{"formula": "zinc-blende aluminum phosphide", "case": "+1.6% (111) biaxial strain", "xc": "WC", "orientationally averaged effective hole mass (harmonic average) [m0]": 0.338}
{"formula": "ordered Sn0.8Si0.2Se2", "sg": "P-3m1", "xc": "r²SCAN+rVV10", "calculated E_gap [eV]": 0.45}
{"formula": "LiNbO3 (lithium niobate)", "sg": "C2/m", "xc": "GGA-PBEsol", "min. Li–1NN distance [Å]": 2.037, "longest Li–neighbour distance in the first coordination sphere [Å]": 2.074}
{"formula": "Ru3PtNi3Ge4", "sg": "P3m1", "case": "-2.25% biaxial strain in the (0001) plane", "xc": "MACE-MPA-0 (machine-learned potential)", "cell volume per atom [Å3/atom]": 14.0}
{"formula": "ordered Sn0.25Si0.25Ge0.5", "sg": "R3m", "case": "+3% (0001) biaxial strain", "xc": "GGA-PBE", "lattice strain Δd/d0 of the (0001) planes [%]": -1.105}
{"formula": "AgCo2", "sg": "P-3m1", "case": "on the lattice of RhCo2", "xc": "GGA-PBEsol", "D(E) averaged from about 0.2 eV below to about 0.2 eV above EF [states/eV per atom]": 0.687, "mean magnitude of the group velocity on the Fermi surface [10⁵ m/s]": 4.151, "spin polarization near EF [%]": -53.77, "largest atomic spin magnetic moment [μ_B]": 1.673}
{"formula": "ordered Ba0.5Sr0.5HfO3", "sg": "Fm-3m", "case": "-2.4% (001) biaxial strain", "xc": "WC", "calculated E_gap [eV]": 3.50}
{"formula": "ordered Zr0.75Ti0.25N", "sg": "Pm-3m", "xc": "GGA-PBE", "remark": "doubtful: it includes the strain energy of another functional's geometry", "formation energy [eV/atom]": -1.74}
{"formula": "W2MoReSe8", "sg": "Pm", "case": "+2.4% uniaxial strain along [100]", "xc": "PBE+D3(BJ)", "longest Mo–neighbour distance in the first coordination sphere [Å]": 2.858, "⟨ε⊥⟩ [%]": -0.633}
{"formula": "SnO2 (tin dioxide)", "sg": "P4_2/nmc", "expt.": "SnO2 (P42/mnm): band gap = 3.7 eV (n-type)", "xc": "HSE", "calculated E_gap [eV]": 2.67}
{"formula": "LaScGe", "sg": "I4/mmm", "case": "same cell size and shape as LaScSb", "xc": "GGA-PBE", "calculated E_gap [eV]": 0.00}
{"formula": "PtCu", "sg": "C2/m", "case": "C2/m order", "xc": "GGA-PBEsol", "D(E) averaged from about 0.4 eV below to about 0.4 eV above EF [states/eV per atom]": 0.658, "orientationally averaged unscreened plasma frequency [eV]": 4.827, "mean ρ0 × λ over crystal directions [10⁻¹⁶ Ω m²]": 11.18, "E − E(R-3m ordering) [meV atom⁻¹]": 51.45}
{"formula": "ordered Sn0.25Si0.75O2", "sg": "P2/m", "xc": "PET-OMAD-S (machine-learned potential)", "cell volume per atom [Å3/atom]": 8.9}
{"formula": "cubic tantalum carbide", "xc": "WC", "D(E) averaged from about 0.2 eV below to about 0.2 eV above EF [states/eV per atom]": 0.313, "mean magnitude of the group velocity on the Fermi surface [10⁵ m/s]": 9.655}
{"formula": "Cd3TeO6", "sg": "P21/c", "case": "-1.5% biaxial strain in the (010) plane", "xc": "GGA-PBEsol", "longest O–neighbour distance in the first coordination sphere [Å]": 1.959, "lattice strain Δd/d0 of the (010) planes [%]": 1.435}
{"formula": "ordered In0.5Ga0.5AlO3", "sg": "R3", "xc": "GGA-PBEsol", "cell volume per atom [Å3/atom]": 9.8}
{"formula": "MoReS4", "case": "ultrathin sheet, biaxial in-plane strain ε = -0.8%", "xc": "GGA-PBE", "vacuum work function [eV]": 4.49}
{"formula": "ordered Ga0.5Al0.5P", "sg": "P3m1", "case": "+1.6% [0001] uniaxial strain", "xc": "GGA-PBE", "cell volume per atom [Å3/atom]": 21.0}
{"formula": "TiSiN2O", "sg": "Cc", "xc": "GGA-PBEsol", "formation energy [eV/atom]": -1.72}
{"formula": "KI (potassium iodide)", "sg": "P6_3/mmc", "case": "under 1 GPa", "expt.": "KI (Fm-3m) at ambient pressure: Young's modulus = 15 GPa (polycrystal, 298 K); KI (cubic, Fm-3m) at ambient pressure: shear modulus = 6.2 GPa", "xc": "GGA-PBE", "polycrystalline shear modulus in the Voigt-Reuss-Hill approximation [GPa]": 6.14, "Young's modulus E in the Hill approximation [GPa]": 16.26, "C11 [GPa]": 20.03, "C12 [GPa]": 13.04, "C13 [GPa]": 11.68}
{"formula": "rock-salt indium nitride", "case": "+1.6% [001] uniaxial strain", "xc": "GGA-PBEsol", "strain-induced change in total energy [meV atom⁻¹]": 2.228, "uniaxial tensile stress (negative in compression) [GPa]": 3.434}
{"formula": "TlInSSe", "sg": "P4/mmm", "case": "under 1 GPa", "xc": "GGA-PBE", "lattice parameter a [Å]": 4.138, "cell parameter along the c axis [Å]": 5.807, "theoretical density [g/cm³]": 7.183, "mean nearest-neighbour (NN) spacing [Å]": 2.904, "min. Tl–1NN distance [Å]": 2.904, "longest Tl–neighbour distance in the first coordination sphere [Å]": 2.926}
{"formula": "PtSeTe", "sg": "P3m1", "case": "P3m1 ordered phase, 75% dissimilar pairs", "xc": "r²SCAN+rVV10", "remark": "doubtful: it includes the strain energy of another functional's geometry", "relative energy taking the P-3m1 atomic ordering with 50% unlike-species pairs as zero [meV atom⁻¹]": -6.720}
{"formula": "Cs2CdS2O6", "sg": "R-3m", "case": "under 6 GPa", "xc": "GGA-PBEsol", "lattice parameter a [Å]": 5.522, "cell parameter along the c axis [Å]": 19.40, "theoretical density [g/cm³]": 5.234, "mean nearest-neighbour (NN) spacing [Å]": 1.875, "min. O–1NN distance [Å]": 1.545, "longest O–neighbour distance in the first coordination sphere [Å]": 1.545}